{"compound": "amorphous In-Zn-O with In:Zn = 1:3", "system": "In atom (bonded to 6 O; 3.00 Å from the defect) at interstitial H (charge +1; as a hydroxyl; nearest metals Zn at 2.3 Å, Zn at 2.5 Å, In at 2.8 Å, In at 2.8 Å and In at 3.0 Å)", "method": "DFT-r2SCAN", "remark": "such values missed their lab check, which had only other elements; a learned potential made the glass; includes a lasting rearrangement of the glass", "C_Q (e²qQ/h) of ¹¹⁵In [MHz]": 272, "EFG tensor asymmetry": 0.56}
{"compound": "amorphous indium gallium zinc oxide with an atomic ratio of In:Ga:Zn = 3:1:1", "system": "In atom (with a share of the trapped electrons; neighbours O at 2.15, 2.15, 2.21, 2.26 and 2.29 Å; nearest metal Ga at 3.02 Å; 2.08 Å from the defect) at an O vacancy (charge 0; the missing O was bonded to 4 In; nearest metals In at 1.8 Å, In at 2.1 Å, In at 2.4 Å, In at 2.6 Å and In at 3.8 Å)", "method": "LAK on r2SCAN geometries", "remark": "such values missed their lab check, which had only other elements; a learned potential made the glass", "C_Q (e²qQ/h) of ¹¹⁵In [MHz]": 105, "EFG tensor asymmetry": 0.36}
{"compound": "amorphous In-Ga-Zn oxide (In:Ga:Zn = 3:2:1)", "system": "In atom (with a share of the trapped electrons; neighbours O at 2.11, 2.13 and 2.18 Å; nearest metal In at 2.88 Å; 3.01 Å from the defect) at interstitial H (charge -1; as a hydroxyl; nearest metals Ga at 2.6 Å, In at 2.7 Å, In at 2.8 Å, In at 3.0 Å and In at 3.4 Å)", "method": "LAK on r2SCAN geometries", "remark": "such values missed their lab check, which had only other elements; a learned potential made the glass; it may ionize in a larger cell; metals trap two of the electrons, and in HSE06 such forms are almost never as stable as charge +1", "C_Q (e²qQ/h) of ¹¹⁵In [MHz]": 169, "EFG tensor asymmetry": 0.19}
{"compound": "amorphous In-Zn-O with In:Zn = 2:1", "system": "In atom (bonded to 4 O and 1 H; to 4 O without the defect; 2.24 Å from the defect) at interstitial H (charge -1; as H on metal; nearest metals Zn at 1.7 Å, In at 2.1 Å, In at 2.2 Å, In at 3.0 Å and In at 3.0 Å)", "method": "DFT-r2SCAN", "remark": "such values missed their lab check, which had only other elements; a learned potential made the glass; usually not the lowest form at this charge", "C_Q (e²qQ/h) of ¹¹⁵In [MHz]": 162, "EFG tensor asymmetry": 0.82}
{"compound": "In2O3 in the amorphous phase", "system": "In atom (bonded to 5 O; 3.76 Å from the defect) at interstitial H (charge -1; as H on metal; nearest metals In at 1.8 Å, In at 2.0 Å, In at 3.1 Å, In at 3.2 Å and In at 3.2 Å)", "method": "HSE06 on r2SCAN geometries", "remark": "such values missed their lab check, which had only other elements; a learned potential made the glass; usually not the lowest form at this charge; the sign means little, as η is near 1", "C_Q (e²qQ/h) of ¹¹⁵In [MHz]": -281}
{"compound": "amorphous In-Zn-O with In:Zn = 5:1", "system": "In atom (bonded to 5 O at 2.08 to 2.15 Å), quenched sample no. 3, free of defects", "method": "DFT-r2SCAN", "remark": "such values missed their lab check, which had only other elements; a learned potential made the glass; the sign means little, as η is near 1", "C_Q (e²qQ/h) of ¹¹⁵In [MHz]": -126, "EFG tensor asymmetry": 1}
{"compound": "amorphous indium gallium zinc oxide with an atomic ratio of In:Ga:Zn = 4:1:1", "system": "In atom (bonded to 5 O at 2.08 to 2.27 Å), quenched sample no. 5, free of defects", "method": "HSE06 on r2SCAN geometries", "remark": "such values missed their lab check, which had only other elements; a learned potential made the glass", "C_Q (e²qQ/h) of ¹¹⁵In [MHz]": -254}
{"compound": "amorphous In-Ga-O with In:Ga = 2:1", "system": "In atom (bonded to 6 O; 3.22 Å from the defect) at an O vacancy (charge +2; the missing O was bonded to 2 In and 1 Ga; nearest metals Ga at 2.6 Å, In at 2.6 Å, In at 2.8 Å, In at 3.2 Å and In at 3.4 Å)", "method": "HSE06 on r2SCAN geometries", "remark": "such values missed their lab check, which had only other elements; a learned potential made the glass; includes a lasting rearrangement of the glass; the sign means little, as η is near 1", "C_Q (e²qQ/h) of ¹¹⁵In [MHz]": -201}
{"compound": "amorphous In-Zn-O with In:Zn = 1:2", "system": "In atom (bonded to 6 O; 2.98 Å from the defect) at interstitial H (charge -1; as a hydroxyl; nearest metals Zn at 2.3 Å, Zn at 2.5 Å, In at 2.6 Å, In at 2.6 Å and In at 2.8 Å)", "method": "DFT-r2SCAN", "remark": "such values missed their lab check, which had only other elements; a learned potential made the glass; it may ionize in a larger cell; metals trap two of the electrons, and in HSE06 such forms are almost never as stable as charge +1; includes a lasting rearrangement of the glass", "C_Q (e²qQ/h) of ¹¹⁵In [MHz]": -87, "EFG tensor asymmetry": 0.14}
{"compound": "amorphous In-Zn-O with In:Zn = 1:1", "system": "In atom (bonded to 5 O; to 6 O without the defect; 2.79 Å from the defect) at an O vacancy holding one H (charge +1; as H on metal; the missing O was bonded to 3 In and 1 Zn; nearest metals Zn at 1.8 Å, In at 2.2 Å, In at 2.3 Å, In at 2.8 Å and In at 2.9 Å)", "method": "HSE06 on r2SCAN geometries", "remark": "such values missed their lab check, which had only other elements; a learned potential made the glass", "C_Q (e²qQ/h) of ¹¹⁵In [MHz]": 180}
{"compound": "amorphous In-Ga-Zn oxide (In:Ga:Zn = 10:1:1)", "system": "In atom (bonded to 4 O; to 5 O without the defect; 2.46 Å from the defect) at an O vacancy (charge 0; the missing O was bonded to 2 In, 1 Ga and 1 Zn; nearest metals In at 1.4 Å, Ga at 1.7 Å, In at 2.5 Å, Zn at 2.6 Å and In at 3.5 Å)", "method": "DFT-r2SCAN", "remark": "such values missed their lab check, which had only other elements; a learned potential made the glass", "C_Q (e²qQ/h) of ¹¹⁵In [MHz]": -197, "EFG tensor asymmetry": 0.48}
{"compound": "amorphous indium gallium zinc oxide with an atomic ratio of In:Ga:Zn = 3:1:2", "system": "In atom (bonded to 6 O; 3.69 Å from the defect) at interstitial H (charge -1; as H on metal; nearest metals In at 1.9 Å, In at 2.0 Å, Zn at 2.3 Å, Zn at 2.8 Å and In at 3.2 Å)", "method": "HSE06 on r2SCAN geometries", "remark": "such values missed their lab check, which had only other elements; a learned potential made the glass; usually not the lowest form at this charge", "C_Q (e²qQ/h) of ¹¹⁵In [MHz]": 353}
{"compound": "amorphous In-Ga oxide (In:Ga = 1:1)", "system": "In atom (bonded to 6 O; to 5 O without the defect; 3.46 Å from the defect) at an O vacancy (charge 0; the missing O was bonded to 1 In and 2 Ga; nearest metals In at 1.3 Å, Ga at 1.6 Å, In at 3.5 Å, Ga at 3.5 Å and Ga at 3.5 Å)", "method": "LAK on r2SCAN geometries", "remark": "such values missed their lab check, which had only other elements; a learned potential made the glass; includes a lasting rearrangement of the glass", "C_Q (e²qQ/h) of ¹¹⁵In [MHz]": 254}
{"compound": "amorphous In-Ga-O with In:Ga = 3:1", "system": "In atom (bonded to 6 O at 2.08 to 2.31 Å), quenched sample no. 5, free of defects", "method": "HSE06 on r2SCAN geometries", "remark": "such values missed their lab check, which had only other elements; a learned potential made the glass", "C_Q (e²qQ/h) of ¹¹⁵In [MHz]": -120}
{"compound": "amorphous In-Ga-O with In:Ga = 1:2", "system": "In atom (bonded to 5 O at 2.10 to 2.22 Å), quenched sample no. 5, free of defects", "method": "HSE06 on r2SCAN geometries", "remark": "such values missed their lab check, which had only other elements; a learned potential made the glass", "C_Q (e²qQ/h) of ¹¹⁵In [MHz]": 203}
{"compound": "amorphous In-Ga-Zn oxide (In:Ga:Zn = 2:1:2)", "system": "In atom (bonded to 6 O at 2.05 to 2.42 Å), defect-free, quenched sample 7", "method": "HSE06 on r2SCAN geometries", "remark": "such values missed their lab check, which had only other elements; a learned potential made the glass", "C_Q (e²qQ/h) of ¹¹⁵In [MHz]": -170}
{"compound": "amorphous In-Ga-Zn oxide (In:Ga:Zn = 2:1:3)", "system": "In atom (bonded to 6 O; 3.81 Å from the defect) at interstitial H (charge -1; as H on metal; nearest metals In at 1.8 Å, Zn at 2.4 Å, Zn at 2.5 Å, In at 2.8 Å and Zn at 3.0 Å)", "method": "LAK on r2SCAN geometries", "remark": "such values missed their lab check, which had only other elements; a learned potential made the glass; usually not the lowest form at this charge", "C_Q (e²qQ/h) of ¹¹⁵In [MHz]": -156}
{"compound": "amorphous In-Ga-Zn oxide (In:Ga:Zn = 2:3:1)", "system": "In atom (with a share of the trapped electrons; neighbours O at 2.09, 2.16, 2.31 and 2.54 Å; nearest metal In at 2.83 Å; 4.63 Å from the defect) at interstitial H (charge -1; as a hydroxyl; nearest metals In at 2.6 Å, Ga at 2.6 Å, In at 2.7 Å, Ga at 2.8 Å and In at 2.8 Å)", "method": "LAK on r2SCAN geometries", "remark": "such values missed their lab check, which had only other elements; a learned potential made the glass; metals trap two of the electrons, and in HSE06 such forms are almost never as stable as charge +1; includes a lasting rearrangement of the glass", "C_Q (e²qQ/h) of ¹¹⁵In [MHz]": 283, "EFG tensor asymmetry": 0.72}
{"compound": "amorphous InGaZnO4 (cooled at 270 K/ps)", "system": "In atom (neighbours O at 2.07, 2.13, 2.15, 2.17 and 2.17 Å; nearest metal Ga at 3.08 Å; 3.81 Å from the defect) at interstitial H (charge +1; as a hydroxyl; nearest metals Zn at 2.6 Å, In at 2.6 Å, In at 2.7 Å, Zn at 2.9 Å and Ga at 3.2 Å)", "method": "DFT-r2SCAN", "remark": "such values missed their lab check, which had only other elements; a learned potential made the glass; includes a lasting rearrangement of the glass", "C_Q (e²qQ/h) of ¹¹⁵In [MHz]": 171, "EFG tensor asymmetry": 0.25}